Computed values

r²SCAN run on VMoC (P3m1), Va_C⁰ center finished: neutral vacancy formation energy E_f for the highest-electronegativity element = 2.20 eV, net magnetic moment of the vacancy supercell relative to the pristine supercell = 0.00 μB